Task: estimate the HSE result for TaPd (P4/nmm) (uniaxially strained by -1.6% along [100]) (remark: without LO-TO splitting).
Answer: highest phonon wavenumber at q = 0 (without LO–TO splitting) 206 1/cm